With r2SCAN + T-matrix and Boltzmann transport, we obtain for Ta_Si in 4H-SiC (4H polytype, quasicubic silicon site, +1 charge state, defect density 1 × 10²⁰ cm⁻³, without phonon-electron scattering, orientational average) (remark: this method missed its lab check on dopants that give free carriers; the defect's scattering is probably a little low) a lattice thermal conductivity at 300 K (with only the defect's force-constant change) of 278 W/(m K).
Calculations on an O atom (neighbours Ga at 1.84 Å (which has 5 O), Ga at 1.86 Å (4 O), Ga at 1.97 Å (6 O)) in amorphous form of Ga2O3 (quenched, defect-free, sample ID 3) with r2SCAN (remark: not checked against measurements; a learned potential made the glass) yield an initial-state O 1s binding-energy shift (relative to its element's mean in the defect-free film) of -0.66 eV.
With r2SCAN+rVV10, we obtain for one triplet O2 molecule in amorphous HfSiO4 (at one cell's bottleneck, in a ring of 1 Hf, 5 Si and 6 O atoms, centred 1.89 Å from the nearest atom of the undisturbed glass, closest contact O to O 2.37 Å) (remark: a learned potential made the glass; the search can miss sites where the gas takes an electron or reacts) a length of the hop over the barrier of 4.0 Å, a largest net move of an atom of the glass in the hop over the barrier of 0.4 Å, a barrier of that single hop from its shallower side (at coarser settings) of 0.76 eV and a barrier of that single hop from its deeper side (at coarser settings) of 1.34 eV.
Calculations on (3-aminopropyl)triethoxysilane adsorbed on bare tungsten(110) (lateral cell area 1.13 nm², under 10 Pa of gas) with transition-state theory on rev-vdW-DF2//r2SCAN+rVV10 (remark: this method missed its lab check on desorption) yield a log10 of the equilibrium fractional coverage by the intact molecule, ignoring reactions (250 °C) of 0.0.
Calculations on Al/Ta co-substituted Pca2₁ ZrO2 (Al on 6.25% of cation sites, Ta on 6.25% of cation sites) (film orientation (001), biaxial strain -2%, alloy model: one Zr28Al2Ta2O64 SQS, domain state: single, tensor axes: 1 = long axis, 3 = P direction from the fluorite reference) with r2SCAN (remark: not checked against measurements; functionals disagree widely) yield a piezoelectric constant e33 of -0.56 C/m².
Calculations on Pt on Si's site in zinc-blende SiGe (F-43m) (an ordered alloy, in its lowest form at each charge) with HSE06 (remark: the spin is unsure; not checked against measurements) yield a change in formation energy at a hydrostatic volume change of -1.5% (charge -1, Fermi level at the valence band top) of 9 meV, a change in formation energy at a hydrostatic volume change of +1.5% (charge -1, Fermi level at the valence band top) of -10 meV, a change in formation energy at -2% biaxial strain in the (001) plane in the most favourable orientation (charge -1, Fermi level at the valence band top) of -306 meV, a change in formation energy at +2% biaxial strain in the (001) plane in the most favourable orientation (charge -1, Fermi level at the valence band top) of -426 meV, a change in formation energy at -1% strain under uniaxial stress along [110] in the most favourable orientation (charge -1, Fermi level at the valence band top) of -121 meV and a change in formation energy at +1% strain under uniaxial stress along [110] in the most favourable orientation (charge -1, Fermi level at the valence band top) of -149 meV.
With PBE0-D3(BJ)//ωB97X-D3(BJ), we obtain for the gas-phase reaction MoO2Br2 + Si(OH)(OSiH3)3 → MoO2(OH)Br + SiBr(OSiH3)3 (second reactant: a molecular model of a lone silanol; surface modeled: silica) (remark: not checked against measurements) a reaction enthalpy at 298 K of 43.5 kJ/mol.
Calculations on Si–O bond cleavage in Si(OH)2F-OSiH3 (SiO2 cluster model) by HF with acetic acid in aqueous solution (explicit solvation by 3 extra waters, 1 molar etchant in preassociated form, associative channel) with B3LYP-D4/C-PCM (remark: this method missed its lab check) yield a Gibbs energy rise at 25 °C (between the two points that set ωB97M-V's barrier) of 38.2 kJ/mol.